| crystal | symmetry | case | method | remark | net magnetic moment [μB per atom] |
|---|---|---|---|---|---|
| MoPd2Ag | P4/mmm | at 16 GPa | DFT (PBEsol) | - | 0.67 |
| RuRhCo₆ | Pmm2 | - | DFT (PBEsol) | - | 1.10 |
| CsReCl₆ | R3̄m | at 3 GPa | PBEsol+SOC | - | 0.23 |
| Nb₂MnFeIr₂Al₂ | P4̄m2 | +1.5% biaxial strain in the (001) plane, other dimensions held | HISS | doubtful: the cells may be in different spin or electronic states, so their differences needn't come from the stated change | 0.37 |
| lead iron tantalate (Pb₂FeTaO₆) | P4/mmm | -3.6% biaxial strain in the (110) plane | MS2 | not the ground state; doubtful: the run may have ended in a false, metastable or unconverged electronic or spin state | 0.10 |
| Ni₃Pt₄Cu | P4/mmm | +2% uniaxial strain along [001] | DFT (PBEsol) | - | 0.40 |
| CuS₂C₂O₆F₆ | P1̄ | -1% uniaxial strain along [010] | LDA+U | - | 0.06 |
| FeAg₂CuO₄ | P2/m | +4.5% shear strain between [010] and [001] | DFT (PBEsol) | - | 0.14 |
| CrPt12Sn3 | P4/mmm | - | r2SCAN meta-GGA | - | 0.21 |
| C15 ScCo₂ | - | - | DFT (PBEsol) | - | 0.47 |
| Mn2Co3Sn | P-3m1 | - | PBEsol+SOC | - | 1.50 |
| BaAg₂CuF₈ | I4̄ | - | HSE06 hybrid DFT | - | 0.08 |
| CoNi₁₂Ag₃ | P4/mmm | - | HSE12s | doubtful: the cells may be in different spin or electronic states, so their differences needn't come from the stated change | 0.72 |
| Bi3MnFeSb3O14 | R-3m | - | r2SCAN meta-GGA | not the ground state | 0.41 |
| Sc₂MnCuSi₄ | Amm2 | - | r2SCAN meta-GGA | - | 0.29 |
| lanthanum gadolinium oxide (LaGdO₃) | P2/c | - | HSE06 hybrid DFT | - | 1.40 |